First-principles data

Within transition-state theory on RPBE//r2SCAN+rVV10, the etch step SOCl2(g) → Cl (on 1 Ge) + SOCl (on 1 Ge and 1 O) (SOCl2 breaking its S-Cl bond) on clean rutile GeO₂(110) surface (1.07 nm² cell) (remark: not checked against measurements; sensitive to the slab's thickness) is found to have a log10 of the forward rate per vacant site (s⁻¹) from the gas at a reactant partial pressure of 1 Torr and 600 °C of -3.9.
Within HSE06-D3(BJ)//r2SCAN+rVV10, the reaction Si3H8(g) → Si3H7* + H* (dissociative adsorption; Si3H7 goes to the Ge rest atom and H to the Ge adatom) at an adatom and the nearest rest atom (bare Ge and bare Ge) on clean germanium (111) surface with a 2×2 array of adatoms (1.66 nm² cell) (remark: not checked against measurements) is found to have a binding energy before reaction (negative if bound) of -0.71 eV and a product energy referenced to the separated reactants of -1.58 eV.
A V_As-C_As pair in cubic aluminium arsenide (charge +2, Cs symmetry, local vibrational mode: the 2nd highest of 8) was studied in DFT (r2SCAN) (remark: the structure may be metastable in r2SCAN), where its proportion of the vibrational mode's kinetic energy localised on the carbon of the defect equals 0.83, its mode kinetic energy fraction on Al at 2.03 Å from the defect C atom (higher value of 2 such neighbors) equals 0.08, its mode kinetic energy fraction on Al at 2.03 Å from the defect C atom (lower value of 2 such neighbors) equals 0.08 and its angle of the mode eigenvector to a ⟨110⟩ axis at the defect's carbon atom equals 0 °.
Within PBEsol on HSE06 geometries, a Mg_Zr-C_O pair in m-zirconium(IV) oxide (charge +1, spin 1/2, on the O site with 3 Zr at a mean 2.09 Å, about C1 symmetry, nucleus: Mg with 4 O at 1.95 to 2.05 Å and 1 C at 2.10 Å, part of the defect, 2.1 Å from the atom with the most spin) (remark: this charge is never the stable one; the isotropic part lacks core polarization) is found to have an isotropic hyperfine constant a(²⁵Mg) of -43.3 MHz and a ²⁵Mg axial hyperfine parameter b (A∥ = a + 2b) of -2.87 MHz.
Within LAK ΔSCF on r2SCAN geometries, the O atom (of those within 4 Å) whose 1s level changes most at an O vacancy holding one H (charge -1; with two electrons trapped on metals) in amorphous In-Ga-Zn oxide (In:Ga:Zn = 1:1:2) (remark: not checked against measurements; a learned potential made the glass; without the cell's charged background, about 0.2 eV higher per unit of positive charge; most sites may ionize in a larger cell; some sites include a lasting rearrangement of the glass; most sites are probably less stable than at charge +1) is found to have an O 1s core-level binding energy shift relative to the O average in the defect-free film, averaged over the 3 sites bonded to 1 In and 3 Zn of -0.43 eV and an O 1s BE shift vs. the defect-free film's O mean (average of the 4 sites with 3 Zn as bonded neighbors) of -1.11 eV.
Within DFT (r2SCAN), H-decorated S_Si near the (001) Si–Si₄O₅N₂ interface (2.9 Å into the Si from interface 1) (remark: one site in one model; not checked against measurements) is found to have a binding energy ΔE_b at E_F − E_V(Si) = 0 (reference: H interstitial 5.5 Å into the Si, positive for a bound state) of 1.51 eV, an E_bind w.r.t. interstitial H lying 5.5 Å into the Si (mid-gap Fermi energy in Si, positive for exothermic binding) of 1.89 eV and an E_bind w.r.t. interstitial H lying 5.5 Å into the Si (ε_F = E_CBM of Si, positive if exothermic) of 1.85 eV.
A V_Ga-Zr_Ga pair in beta-gallium sesquioxide [C2/m, no. 12] (on the Ga site with 4 O neighbours at a mean 1.84 Å and the Ga site with 4 O neighbours at a mean 1.84 Å, net spin 2 μB at charge +2 and 1 μB at charge +1) was studied in HISS (remark: the same atoms are lower as another defect; one charge is never the lowest (negative U); the pair isn't bound at some charges; the carrier changes its orbital on the way; one vibration describes it poorly; the host also self-traps holes; from an extrapolated curve; such barriers missed their lab check, and real ones can be far lower), where its classical barrier to hole trapping by the defect in charge state +1, from configuration-coordinate curves equals 0.01 eV.
the decomposition of surface-bound CH₃CH₂OH to surface-bound CH₂CH₂OH and H on Ru(0001) with 11.8 coadsorbed F atoms per nm² (1.02 nm² cell) was studied in harmonic transition-state theory on RPBE//rev-vdW-DF2 (remark: the barrier may be too high, as the path starts above the reactants' lowest state; any barrier to entering the layer is left out), where its base-10 logarithm of the reaction probability per incident gas molecule at 300 °C, if not blocked by the layer equals -21.1.
the aqueous reaction NH2OH + GeH3(GeH3) → GeH2(GeH3)(ONH2) + H2 (undissociated molecules at 1 mol/L in pure water, no explicit solvent) was studied in ωB97M-V/C-PCM//B3LYP-D4 (remark: checked against only a few measurements), where its free energy of reaction ΔG_r (T = 25 °C) equals 9.4 kJ mol⁻¹.
An O atom (bonded to 4 In; 2.97 Å from the defect) at interstitial H (charge -1; as H on metal; nearest metals In at 1.8 Å, In at 1.9 Å, Zn at 2.6 Å, In at 3.2 Å and Zn at 3.5 Å) in amorphous In-Zn oxide (In:Zn = 2:1) was studied in DFT (r2SCAN) (remark: such values missed their lab check; a learned potential made the glass; usually not the lowest form at this charge), where its oxygen-17 quadrupolar coupling C_Q equals 1.33 MHz and its electric-field-gradient (EFG) asymmetry η equals 0.28.
Within DFT (r2SCAN), an O atom (neighbours Ga at 1.84 Å (which has 4 O), Zn at 1.88 Å (4 O), Zn at 1.91 Å (4 O)) in amorphous gallium zinc oxide with an atomic Ga:Zn ratio of 1:5 (defect-free, quenched sample 4) (remark: not checked against measurements; a learned potential made the glass) is found to have an initial-state ΔBE(O 1s) vs. the O mean in the defect-free film of -0.18 eV.
Within rev-vdW-DF2, the band of the Si-O stretch of O bonded to Si and Ta (mixed with the Ta-O stretch of O bonded to Si and Ta; one mode per cell) at the reacting site after the step Ta-O-H* + HfCl4 → Ta-O-HfCl3* + HCl (earlier: TaCl5 binds at O-H and loses Cl as HCl, then H2O replaces the grafted group's Cl with OH, releasing HCl (four times)) on α-cristobalite SiO₂(101) surface with 4.9 single silanol groups per nm² (1.6 nm² cell) (remark: such values missed their lab check in r2SCAN+rVV10; the product may have lower forms) is found to have a harmonic wavenumber of 1001 cm⁻¹.
A Niᵢ-Se_Si pair in diamond cubic elemental silicon [Fd3̄m, no. 227] (net spin 0 μB at charge +2 and 1 μB at charge +1) was studied in r2SCAN + one-dimensional multiphonon theory with HSE06 coupling (remark: such values missed their lab check badly, and real capture can be far faster), where its hole-capture cross section of the +1 charge state at room temperature, direct multiphonon process equals 6.1e-17 cm².
Within binary-encounter-Bethe (BEB) theory on Hartree-Fock orbitals with an ωB97M-V threshold, gaseous Co(SiH3)(CO)2 (name: dicarbonyl(silyl)cobalt) (remark: not checked against measurements; its ionization threshold is unsure; a ground state's spin is unsure) is found to have a total ionization cross section at an incident electron energy of 10 eV of 0.426 Å² and a total ionization cross section at an incident electron energy of 12 eV of 0.996 Å².
Within PBE0-D3(BJ)/SMD//B3LYP-D4 with no outer waters, the aqueous conversion of [Hf(C2H2O3)(H2O)6]²⁺ (dodecahedral, singlet, ligand bound by 1 alcohol O and 1 carboxyl O) to [Hf(C2H3O3)(OH)(H2O)4]²⁺ (pentagonal bipyramidal, singlet, ligand bound by 1 alcohol OH and 1 carboxyl O, protonated at coordinated alcohol O) (balanced by liquid water; ligand, in any protonation state: glycolate) (remark: not checked against measurements) is found to have a standard Gibbs free energy change at 25 °C of -7.4 kJ mol⁻¹.
Hf substituting for Au at the (111) coherent twin boundary in gold [Fm3̄m, no. 225] was studied in r2SCAN (VASP) (remark: this method missed its lab check), where its change in fault energy per 1% of sites, estimated for a dilute random solid solution equals 0.9 mJ/m².
Within LAK on r2SCAN geometries, an In atom (neighbours O at 2.04, 2.05, 2.24, 2.28 and 2.56 Å; H at 1.97 Å; nearest metal Zn at 3.03 Å; 1.97 Å from the defect) at an O vacancy holding one H (charge 0; as H on metal; the missing O was bonded to 1 In, 2 Ga and 1 Zn; nearest metals Ga at 1.8 Å, In at 1.9 Å, Zn at 2.6 Å, Ga at 2.6 Å and In at 3.6 Å) in a-In–Ga–Zn–O with cation ratio In:Ga:Zn = 1:2:1 (remark: not checked against measurements; a learned potential made the glass; the isotropic part lacks core polarization; this form is never the stable one in HSE06) is found to have an isotropic ¹¹⁵In HFCC of 75.1 MHz, a smallest-magnitude eigenvalue of the In-115 hyperfine matrix of 63.0 MHz, a ¹¹⁵In A-tensor principal value (middle by absolute value) of 64.8 MHz and a ¹¹⁵In hyperfine interaction along the principal axis of strongest coupling of 97.6 MHz.
Within hybrid DFT (HSE06), interstitial H in amorphous In-Ga-Zn-O with an In:Ga:Zn atomic ratio of 1:3:2 (mean over 3 sites with 1 In + 1 Ga + 1 Zn around the hydroxyl's O, Fermi level at the conduction band minimum, against ½H2) (remark: a learned potential made the glass; not checked against measurements) is found to have a formation energy at charge +1 of -0.10 eV.
Si-C scission of SiF₃-CH₂Cl by HF₂⁻ in water, modelling a low-k film before or after plasma exposure (3 further explicit waters, etchant at 1 mol/L, associative path) was studied in ωB97M-V/C-PCM//B3LYP-D4 (remark: this method missed its lab check; the change with temperature is unreliable), where its decadic logarithm of the Eyring–Polanyi rate per bond in s⁻¹ at 80 °C with etchant at 1 mol dm⁻³ equals 0.1.
Within LAK on r2SCAN geometries, β-Ga₂O₃:V (C2/m) with [V] = 3.2×10²¹ cm⁻³ (8.33% of the Ga sites) (periodic array of neutral dopants, site beside 6 O, at the undoped r2SCAN lattice, no spin-orbit coupling) (remark: not checked against measurements) is found to have a ΔE_V on doping (host-core aligned) of -0.027 eV, a fraction of spectral weight preserved at the valence band edge of 98 %, a fraction of the valence band edge state on vanadium of 0.3 %, an energy of the minority-spin valence band edge relative to the majority-spin edge of 0.006 eV, a conduction-band shift ΔE_c relative to the undoped crystal, aligned at the host cores of 0.223 eV and a Bloch character retained by the conduction band edge of 88 %.
BAs (F-43m) with O on 1.56% of the As sites (5.7×10²⁰ cm⁻³) (periodic array of neutral dopants, at the undoped r2SCAN lattice, site symmetry mm2, no spin-orbit coupling) was studied in LAK on r2SCAN geometries (remark: not checked against measurements; another form is close in energy, and other methods may prefer it), where its ΔE_V on doping (host-core aligned) equals -0.026 eV, its fraction of spectral weight preserved at the valence band edge equals 79 %, its fraction of the valence band edge state on oxygen equals 1.6 % and its energy of the minority-spin valence band edge relative to the majority-spin edge equals -0.015 eV.
Sr-substituted Pbca HfO₂ (antipolar orthorhombic), Sr/(all cations) = 6.25%, compensating O vacancy site fraction = 3.12% (clamped to the polar phase's (001) plane at 0% biaxial strain, in its own lowest orientation, one quasi-random Hf30Sr2O62 cell) was studied in DFT (r2SCAN) (remark: not checked against measurements), where its theoretical bandgap (counting any defect levels) equals 4.64 eV.
Within DD-PBE0 on HSE06 geometries, Ca on Al's site next to Mg on Al's site in alpha-Al2O3 [R-3c] (charge -1, spin 1/2, about C1 symmetry, nucleus: Al with 6 O at 1.85 to 1.98 Å, 1.85 Å from the atom with the most spin) is found to have an e²qQ/h of ²⁷Al of -1.84 MHz and a Voronoi spin population of the atom of -0.002 electrons.
A Zn atom (bonded to 4 O; 2.36 Å from the defect) at interstitial H (charge -1; as a hydroxyl; nearest metals Zn at 2.4 Å, In at 2.5 Å, Zn at 2.6 Å, Zn at 3.0 Å and In at 3.0 Å) in amorphous In-Ga-Zn oxide (In:Ga:Zn = 2:1:2) was studied in LAK on r2SCAN geometries (remark: such values missed their lab check; a learned potential made the glass; it may ionize in a larger cell; metals trap two of the electrons, and in HSE06 such forms are almost never as stable as charge +1; includes a lasting rearrangement of the glass; the sign means little, as η is near 1), where its ⁶⁷Zn quadrupole coupling constant (C_Q) equals -11.7 MHz.
Within DFT (r2SCAN), an O atom (bonded to 1 Ga and 3 Zn; 3.79 Å from the defect) at interstitial H (charge -1; as a hydroxyl; nearest metals Zn at 2.3 Å, Zn at 2.4 Å, Zn at 2.6 Å, Zn at 2.7 Å and Ga at 3.0 Å) in amorphous gallium zinc oxide with an atomic Ga:Zn ratio of 1:2 (remark: such values missed their lab check; a learned potential made the glass; metals trap two of the electrons, and in HSE06 such forms are almost never as stable as charge +1; includes a lasting rearrangement of the glass) is found to have an oxygen-17 quadrupolar coupling C_Q of 1.94 MHz and an electric-field-gradient (EFG) asymmetry η of 0.73.
wz-CdSe (P6_3mc) with 1.39% I substitution on the Se sublattice, 2.4×10²⁰ cm⁻³ (periodic array of neutral dopants, at the undoped r2SCAN+rVV10 lattice, no spin-orbit coupling) was studied in DFT (r2SCAN) (remark: not checked against measurements), where its E_F − E_C (undoped host with the same number of electrons in jellium) equals 0.815 eV.
Within HSE06 on r2SCAN geometries, an In atom (with a share of the trapped electrons; neighbours O at 2.13, 2.14, 2.14, 2.19 and 2.38 Å; nearest metal Zn at 2.88 Å; 2.39 Å from the defect) at an O vacancy holding one H (charge -1; as H on metal; the missing O was bonded to 2 In, 1 Ga and 1 Zn; nearest metals In at 1.7 Å, Ga at 2.0 Å, In at 2.4 Å, Zn at 2.7 Å and Zn at 3.4 Å) in low-density amorphous InGaZnO₄ (4.75 g/cm³) (remark: such values missed their lab check, which had only other elements; a learned potential made the glass; it may ionize in a larger cell; metals trap two of the electrons, and in HSE06 such forms are almost never as stable as charge +1) is found to have a ¹¹⁵In quadrupolar coupling constant C_Q of 179 MHz and an electric-field-gradient (EFG) asymmetry η of 0.07.
N on O's site next to Ti on Hf's site in HfZrO4 [Pc] (polar orthorhombic phase, Hf and Zr in alternate (001) planes, charge 0, spin 1/2, on the O site with 2 Hf and 1 Zr at a mean 2.11 Å, about C1 symmetry, nucleus: O with 2 Hf at 2.03 to 2.16 Å and 1 Zr at 2.16 Å, 2.69 Å from the atom with the most spin) was studied in DD-PBE0 on HSE06 geometries (remark: this charge is never the stable one), where its ¹⁷O isotropic hyperfine coupling constant equals -12.2 MHz, its axial component of the ¹⁷O hyperfine tensor, (A∥ − A_iso)/2 equals -6.71 MHz, its oxygen-17 quadrupole coupling constant (QCC) equals 1.67 MHz and its Voronoi spin population of the atom equals 0.039 electrons.
the sublimation Zn2(C7H21N2SSi2)2(Me)2(s) → Zn2(C7H21N2SSi2)2(Me)2(g) (C7H21N2SSi2 has SMILES C[S+]([N-][Si](C)(C)C)[N-][Si](C)(C)C) (molecular crystal, space group P21/c, 4 formula units per primitive cell) was studied in PBE0-D4//rev-vdW-DF2 (remark: the same calculation in rev-vdW-DF2 missed its lab check on differences between like compounds), where its vibrationless sublimation energy Δ_subE at 0 K equals 123.1 kJ mol⁻¹, its approximate solid-to-gas enthalpy change at 298 K (static energy change − 2RT) equals 118.2 kJ mol⁻¹ and its D4 term of the sublimation energy excluding zero-point and thermal effects equals 143.8 kJ mol⁻¹.
A C atom (bonded to 3 H and S) of intact adsorbed MeSH on bare m-HfO₂(1̄11) surface (coverage 0.76 per nm²) was studied in PBEsol ΔSCF on r2SCAN+rVV10 geometries (remark: its lab check passed, but had no case like this; at best metastable, as a reacted form is lower), where its C 1s binding energy (referenced to the vacuum level of the adsorbate-free surface, calibrated to one measured line) equals 290.87 eV.
A V_O-Al_Si pair in zircon (ZrSiO₄) (charge +2, spin 1/2, about C1 symmetry, nucleus: O with 2 Zr at 2.18 to 2.24 Å and 1 O at 2.45 Å, with the most spin) was studied in r2SCAN on HSE06 geometries, where its oxygen-17 quadrupole coupling constant (QCC) equals -15.6 MHz and its Voronoi spin population of the atom equals 0.906 electrons.
Within DFT (r2SCAN), a V_Si-B_C pair in 4H-carborundum (on the hexagonal site of Si and the quasi-cubic site of C, net spin 2 μB at charge -1 and 1 μB at charge -2) (remark: the same atoms are lower as another defect; this method missed its lab check) is found to have a charge-state transition level (−/2−) referenced to the VBM of 1.98 eV and a charge-state transition level (−/2−) under the CBM of 0.63 eV.